Simulation summary

Task: estimate the HSE06 on r2SCAN geometries result for a Zn atom (bonded to 5 O; 3.78 Å from the defect) at an O vacancy (charge +2; the missing O was bonded to 3 In and 1 Ga; nearest metals Ga at 2.2 Å, In at 2.2 Å, In at 2.3 Å, In at 2.6 Å and Ga at 3.4 Å) in non-crystalline InGaZnO₄ (remark: such values missed their lab check; a learned potential made the glass).
Answer: ⁶⁷Zn C_Q -12.3 MHz

Task: estimate the ωB97M-V without VV10//ωB97X-D3(BJ) result for gaseous GeCl4(NHMe2) (name: tetrachloro(dimethylamine)germanium) (remark: not checked against measurements).
Answer: mean electronic polarisability at zero frequency 18.0 Å^3

Task: estimate the r2SCAN-D4//ωB97X-D3(BJ) result for the gas-phase dissociative electron attachment e⁻ + SiCl3(dmae) → SiCl3⁻ + dmae (dmae: 2-dimethylaminoethoxo) (remark: not checked against measurements).
Answer: 0 K thermochemical threshold energy 1.82 eV

Q: What does rev-vdW-DF2 give for CHC(CF₃)O* + O* → CC(CF₃)O* + OH* on Ir(111)?
A: The TS C···H distance (bond cleavage) is 1.36 Å, the d(H–O) at the transition state for the incipient bond is 1.30 Å, the modulus of the imaginary harmonic frequency of the transition structure on a rigid slab is 1592 cm⁻¹, the net Bader charge on the adsorbate in the activated complex is -1.33 e and the ZPE correction to Ea,fwd is -0.20 eV.

Q: What does PBEsol give for t-phase HfO₂ (space group P42/nmc) with 6.25 cation% Si (+2% biaxial strain relative to the polar phase's (111) plane, lowest-energy orientation for this phase, one Hf₃₀Si₂O₆₄ SQS cell) (remark: the same calculation in r2SCAN+rVV10 missed its lab check; the polar phase is strongly distorted; the tetragonal cell is distorted, and is tetragonal only on average)?
A: The energy difference from the polar Pca2_1 film, E − E_film(Pca2_1) is -21.8 meV per formula unit.

Task: estimate the ωB97M-V/SMD//B3LYP-D4 result for the first intermediate in the aqueous cleavage of the Si-C bond of SiF3-CH3 (a cluster model of a low-k organosilicate) by HF (6 further explicit waters, etchant at 1 mol/L, associative path; at this point: adduct).
Answer: Wiberg bond index of the Si–C bond to the leaving group 0.80, net atomic charge of the silicon centre from intrinsic atomic orbitals 1.94 e and IAO atomic charge on the departing C atom -0.94 e

Q: What does RPBE//r2SCAN+rVV10 give for the reaction NH2* + H* → NH3(g) (recombinative desorption) at an adatom and the nearest rest atom (N-H and In-NH2) on InN(0001)-2x2 (N adatoms, otherwise H-covered) (1.30 nm² surface cell) (remark: r2SCAN+rVV10 missed its lab check on barriers)?
A: The activation barrier is 1.66 eV and the backward barrier from the adsorbed products is 0.34 eV.

Q: What does PBEsol with a finer k-mesh on r2SCAN+rVV10 geometries give for a wurtzite AlN(0001) film sandwiched between two W(111) electrodes under short-circuit boundary conditions (MFM stack with abrupt interfaces, single-domain FE of 8 cation layers, BCC tungsten strained to the FE lattice) (remark: the same calculation in HSE06 missed its lab check)?
A: The n-type SBH (polarization away from the interface) is 2.30 eV, the conduction-band offset from the electrode Fermi level (P toward the interface) is 2.09 eV, the φBp at the interface where P points from the electrode into the film is 1.92 eV and the p-type Schottky barrier with polarisation pointing towards the interface is 2.13 eV.

Q: What does LAK on r2SCAN geometries give for an H atom (neighbours In at 1.86 Å (which has 5 O), In at 1.90 Å (5 O); nearest O at 2.35 and 2.46 Å) at an O vacancy holding one H (charge 0; as H on metal; the missing O was bonded to 3 In and 1 Ga; nearest metals In at 1.8 Å, In at 1.9 Å, In at 2.5 Å, In at 3.3 Å and In at 3.4 Å) in amorphous phase of In-Ga-Zn-O with 4:1:1 cation stoichiometry (remark: not checked against measurements; a learned potential made the glass; it may ionize in a larger cell; this form is never the stable one in HSE06)?
A: The A_iso(¹H) is 14 MHz, the ¹H hyperfine coupling tensor principal component (smallest in magnitude) is 12.8 MHz, the ¹H HFCC (intermediate-magnitude principal component) is 13.5 MHz and the largest-magnitude principal value of the ¹H hyperfine tensor is 15.8 MHz.

Task: estimate the r²SCAN result for AgLi₂Sn (space group #216) (at the r2SCAN equilibrium geometry).
Answer: average Fermi velocity 10.8 ×10⁵ m/s

Q: What does HSE06 give for a ruthenium dopant on an indium site in bixbyite indium oxide (space group #206) (Wyckoff 8a site, 6-fold coordinated by O, mean neighbour distance 2.18 Å) (remark: a charge may not be stable; the carriers may be the host's own)?
A: The highest stable charge state is 3 e.

Task: estimate the r2SCAN+rVV10 on r2SCAN geometries result for an La atom inserted into amorphous La₂O₃ (net charge +3, Fermi energy at midgap, cell average over ground-state sites) (remark: not checked against measurements; a learned potential made the glass; the glass settled further in some cells).
Answer: insertion energy relative to bulk La -5.74 eV and solution energy (atomic La reference) -9.96 eV